DFT results

- NiPt3Ta (C2/c): EAM (force field) (remark: without LO-TO splitting) top optical phonon 210 cm⁻¹
- Ni4Rh (I4/m): PBEsol+DMFT largest lasting moment of a d shell in the paramagnet 0.280 μB, largest instantaneous moment of a d shell 1.235 μB, mass enhancement of the quasiparticles 1.905
- Al4AuBa2In3 (P-4m2): r²SCAN density of states within about 0.4 eV of the Fermi level 0.348 states/eV per atom
- I6InLu (C2), 2D sheet, number of layers: 1: r²SCAN+D3(BJ) energy of formation -1.29 eV per atom
- Rb5CuBiSb (R3m): r²SCAN energy of formation -0.43 eV per atom
- In6Zr (Fm-3m), point defect H_i^0, 28-site supercell, μ_In at the In-rich limit: HSE (remark: doubtful: it includes the strain energy of another functional's geometry) defect formation energy 0.63 eV
- Al2Cu2S2SeTe (Pm): HSE theoretical band gap 1.08 eV
- AsInSeZn (R3m), point defect Cd_Zn, substituted fraction x = 1/7: r²SCAN+D4 substitution energy 0.01 eV
- MnO3Zn2 (Cc): AK13 largest spin moment on one atom 4.496 μB
- CdMgO6Zn4(100) surface (C2/m), 13.0 Å thick film: r²SCAN surface energy 1.03 J/m²
- Au2IrSc (P4/mmm), point defect Ir_Au^0, calculated in a cell of 32 atoms: HLE17 density of states within about 0.4 eV of the Fermi level 0.230 states/eV per atom
- GeSi10Sn3 (Cm), point defect V_Si^0 (site 6 of 10), calculated in a cell of 42 atoms: r²SCAN+SOC density of states within about 0.4 eV of the Fermi level 0.182 states/eV per atom
- ReS6TaW, point defect As_S (next to 1 Re and 2 W) in a sheet, substituted fraction x = 1/30: GGA-PBEsol substitution energy 2.02 eV
- In4TeSe2S (Pm): r²SCAN+D3(BJ) lattice constant a 7.020 Å, lattice constant b 4.065 Å, lattice constant c 17.10 Å
- HOSeY (P21/m): SevenNet-0 (machine-learned potential) energy of formation -2.02 eV per atom
- AuGe2In3Yb3 (P-62m): GGA-PBEsol density of states within about 0.2 eV of the Fermi level 1.243 states/eV per atom
- CsVS2 (C2/c): r²SCAN energy of formation -1.36 eV per atom
- Hf3Ir3GaGe2 (P-62m): HSEsol density of states within about 0.2 eV of the Fermi level 0.280 states/eV per atom
- C2CdNiO6 (R-3): revM11 theoretical widest gap near the Fermi level 10.94 eV, theoretical gap between filled and empty levels 10.94 eV, largest spin moment on one atom 1.770 μB
- MgSc5Se6 (C2/m): HSE density of states within about 0.4 eV of the Fermi level 0.428 states/eV per atom
- Al4AsN2P(11-20) surface (P3m1), 3.5 Å thick film: HLE17 ionization potential 6.84 eV
- Bi2NaO6Sc (R3): HSE theoretical widest gap near the Fermi level 2.177 eV, theoretical gap between filled and empty levels 1.810 eV
- ZrGe2O6, (10-11) film, about 12 Å thick (on the ordered crystal's own axes): HSE theoretical band gap 4.96 eV
- BaMg2Ag2Ga2 (R-3m), (10-11) surface, 11.6 Å film: r²SCAN work function 3.44 eV